At the r²SCAN level, a self-supporting film (orientation (0001), thickness 2.99 nm) of ruthenium metal (P6₃/mmc) (14 monolayers) shows a geometry-optimised interlayer separation (layers 1 and 2 from the top) of 2.047 Å, a geometry-optimised interlayer separation (layers 2 and 3 from the top) of 2.137 Å and a geometry-optimised interlayer separation (layers 3 and 4 from the top) of 2.142 Å.
According to r²SCAN, a self-supporting film (orientation (100), thickness 0.77 nm) of iridium (Fm3̄m) (thickness: 4 atomic layers, adsorbate: Cl (ordered, top side only), coverage: 6.7 atoms/nm²) has a geometry-optimised interlayer separation (layers 1 and 2 from the top) of 1.868 Å, a geometry-optimised interlayer separation (layers 2 and 3 from the top) of 1.956 Å and a geometry-optimised interlayer separation (layers 3 and 4 from the top) of 1.825 Å.
At the r²SCAN level, a self-supporting film (orientation (0001), thickness 1.75 nm) of molybdenum phosphide (P6̄m2) (11 atomic planes, Mo termination on each side, ordered O adsorption on the top surface at 5.5 atoms nm⁻²) shows a geometry-optimised interlayer separation (layers 1 and 2 from the top) of 1.480 Å, a geometry-optimised interlayer separation (layers 2 and 3 from the top) of 1.652 Å and a geometry-optimised interlayer separation (layers 3 and 4 from the top) of 1.577 Å.
At the r²SCAN level, a self-supporting film (orientation (110), thickness 0.67 nm) of metallic rhodium (Fm3̄m) (thickness: 5 atomic layers, adsorbate: Cl (ordered, top side only), coverage: 9.8 atoms/nm²) (remark: magnetic here, unlike the bulk, perhaps spuriously) shows a geometry-optimised interlayer separation (layers 1 and 2 from the top) of 1.348 Å, a geometry-optimised interlayer separation (layers 2 and 3 from the top) of 1.312 Å and a geometry-optimised interlayer separation (layers 3 and 4 from the top) of 1.429 Å.